Calculated properties

With PBEsol, we obtain for Cd2Ga2O5 [R3m] a frequency of the lowest Γ-point optical mode (negative values denote imaginary frequencies) of 36.84 cm⁻¹.